PET-MAD-S 1.6 (machine-learned potential) predicts that a (1 1 0)-oriented surface of Pd2CuAl3 intermetallic (P4/mmm) (8.6 Å film) has a surface energy of 1.2 J/m2. r2SCAN+rVV10 predicts that a (0 0 1)-oriented surface of TiNiAl2 intermetallic (Cmcm) (12.5 Å film) has a surface energy of 2.5 J/m2. PBEsol gives a (11-20)-oriented surface of tantalum molybdenum gallium carbide Ta3MoGa2C2 (P3m1) (6.2 Å film) a surface energy of 2.8 J/m2. r2SCAN+SOC gives a (1 0 0)-oriented surface of CuAuSn intermetallic (I4/mmm) (8.2 Å film) a surface energy of 0.9 J/m2.